When Ru(PhEt)(chd) adsorbed on Ru(10-15) (PhEt: ethylbenzene, chd: 1,3-cyclohexadiene) is calculated with optB88-vdW//rev-vdW-DF2 (remark: the same calculation in rev-vdW-DF2 missed its lab check on binding energies; a bond is so stretched that an adsorbate may be little more than its pieces; some starts fell apart, so it may be short-lived), the harmonic-oscillator adsorption free energy at 10 Pa, 200 °C is -4.00 eV, the harmonic-oscillator adsorption free energy at 10 Pa, 300 °C is -3.69 eV and the harmonic-oscillator adsorption free energy at 10 Pa, 400 °C is -3.39 eV.
When HfCp(NMe2)3 adsorbed on bare monoclinic HfO2(-111) (coverage 0.76 per nm², intact) is calculated with r²SCAN+rVV10, the net charge of the adsorbed species by Bader partitioning is 0.08 e and the ΔE_vac on adsorption is -0.66 eV.
When the coincidence interface of Ru(0001) with N-terminated WC-type TaN(0001) (matched at 16:13 surface cells, rotated by 13.9°, TaN strained by 2.2% and 2.2%) is calculated with r2SCAN (remark: an idealized interface), the minimum Ru-N separation across the interface is 1.97 Å and the minimum Ru-Ta separation across the interface is 2.98 Å.
We ran LAK + Boltzmann transport with a constant mean free path on hexagonal CaGaGe in P63/mmc (r2SCAN structure) (remark: the same calculation in r2SCAN missed its lab check; the mean Hall coefficient's sign depends on the scattering that is assumed; so anisotropic that a polycrystal's value can lie far from the mean) and found that its weak-field ordinary Hall coefficient at 295 K with the magnetic field along the a axis is -18.6 ×10⁻¹⁰ m³/C, its ordinary Hall resistivity per unit field ρH/B at 295 K for weak B along c (negative for electron-like conduction) is 16.6 ×10⁻¹⁰ m³/C and its directional mean of the ordinary Hall coefficient for ωcτ ≪ 1 at 295 K (RH < 0 for electrons) is -6.86 ×10⁻¹⁰ m³/C.
When adsorbed CH3CH(CH3)OH on Cu(111) is calculated with RPBE//rev-vdW-DF2 (remark: the same calculation in rev-vdW-DF2 missed its lab check), the adsorbate binding energy (negative = attractive) is 0.18 eV and the formation energy relative to CH4(g), H2O(g) and H2(g) is 2.77 eV.
We ran transition-state theory on HSE06-D3(BJ)//r²SCAN+rVV10 on MoO2Cl2 adsorbed on a full inhibitor layer of 1,2,4-triazole (bound by triazole + OH* → C2H2N3* + H2O; 3.4 per nm²) on a-SiO2 slab with 4.1 surface OH per nm² (1.45 nm² cell, gas at 10 Pa) (remark: not checked against measurements; one patch of a glass that a learned potential made; the slab has a lower form; with estimated vibrations) and found that its log10 θ_mol,eq (fractional, non-reactive) at 400 °C is -5.6.
When interstitial W inside the layer in free-standing monolayer WSSe (Janus 2H) is calculated with r²SCAN+rVV10 (remark: the same atoms are lower as another defect; not checked against measurements), the binding energy of the free neutral atom to the sheet (positive if bound) is 2.40 eV.
We ran r²SCAN-D4//ωB97X-D3(BJ) on gaseous AsH2(NEtMe) (name: (ethylmethylamino)arsine) (remark: not checked against measurements; the ion is at best metastable) and found that its adiabatic ionization energy (AIE) is 7.39 eV, its adiabatic electron affinity (AEA) is -0.37 eV and its vertical detachment energy of the anion is 0.83 eV.
We ran r2SCAN on an O atom (bonded to 2 In and 2 Ga; 3.33 Å from the defect) at interstitial H (charge -1; as a hydroxyl; nearest metals Ga at 2.4 Å, Zn at 2.6 Å, Zn at 2.6 Å, In at 2.8 Å and Ga at 2.9 Å) in In-Ga-Zn oxide (amorphous, 2:2:1 metal atomic ratio) (remark: such values missed their lab check; a learned potential made the glass; it may ionize in a larger cell; metals trap two of the electrons, and in HSE06 such forms are almost never as stable as charge +1) and found that its ¹⁷O quadrupole coupling C_Q (eQV_zz/h) is -2.26 MHz and its EFG asymmetry parameter η is 0.87.
When a substitutional N impurity at the O site in monoclinic InGaZnO4 in P2/m (with its cations ordered, on the O site with 3 In + 1 Zn neighbours at a mean 2.12 Å, net spin 1 μB at charge +4 and 2 μB at charge +3, in a metastable form at charge +3) is calculated with HISS (remark: it has rearranged away from the named sites; one charge is never the lowest (negative U); an unsure charge correction; from an extrapolated curve; such values missed their lab check), the structural relaxation energy of the q = +3 state from the atomic positions of the q = +4 state is 1.03 eV and the S (q = +3, from the q = +4 geometry) is 41.
When a free-standing wurtzite (P6_3mc) GaN(0001) slab with 4 cation layers (2×2 cell, with 3 × (OH⁻ added on the positive face and H⁺ added on the negative face) per 35 Å² cell) is calculated with r²SCAN+rVV10 (remark: the same calculation in HSE06 missed its lab check; sensitive to the arrangement of H; the k-mesh can miss a band edge), the bulk-referenced IP on the positive side of the polarization is 5.02 eV and the ionisation potential from the bulk valence band maximum at the negatively polarised face is 4.33 eV.
We ran DD-RSH-CAM + a hydrogenic model with r²SCAN's band mass on Na at an interstitial site in zincblende CdS in F-43m (remark: a lower state may be missing; this method missed its lab check) and found that its trap level Et − Ev (+1/0) is 2.65 eV and its trap depth Ec − Et (+1/0) is 0.03 eV. As measured, CdS (P63mc) has a defect level below the conduction band of 31.5 meV (for Na, donor, interstitial).
When the reaction CHNH* → CH* + NH* on Mo/Si-terminated tetragonal MoSi2(110) is calculated with r²SCAN+rVV10//rev-vdW-DF2 (remark: not checked against measurements), the energy of reaction with all species adsorbed separately is -1.25 eV.
We ran ωB97M-V//r²SCAN+rVV10 on the reaction N-HfCl3* + NH3 → N-HfCl2(NH2)* + HCl (co-reactant's ligand exchange; following N-H* + HfCl4 → N-HfCl3* + HCl; the grafted Hf is bonded to one N and three NH2 of the surface) on β-Si3N4(0001) with 6.0 NH2 and 6.0 NH per nm² (1.50 nm² cell) (remark: r2SCAN+rVV10 missed its lab check on barriers) and found that its activation energy from the adsorbed state is 1.33 eV, its ΔETS with reactants at infinite separation as reference is 0.83 eV, its Eb,rev from an intermediate state is 0.98 eV and its overall reaction barrier, maximum energy rise from any state to a subsequent state, including product desorption is 1.71 eV.
When one indium atom on an unsupported 1H-WSe2 monolayer with two neighbouring columns of selenium removed is calculated with HSE06+rVV10 on r²SCAN+rVV10 geometries (remark: not checked against measurements; the highest hop lies on one face, not in the crossing; leaving the opening costs more), the out-of-plane migration barrier through the layer from the landing site is 1.01 eV.
We ran ωB97M-V//ωB97X-D3(BJ) on gaseous PMe2(NHMe) (name: dimethyl(methylamino)phosphine) and found that its P 3p contribution to the orbital from which the electron is removed in vertical ionisation is 64 %, its P 3s contribution to the orbital from which the electron is removed in vertical ionisation is 14 %, its C 2p contribution to the orbital from which the electron is removed in vertical ionisation is 10 %, its H 1s contribution to the orbital from which the electron is removed in vertical ionisation is 8 % and its hole-orbital RMS radius (vertical ionisation) is 1.6 Å.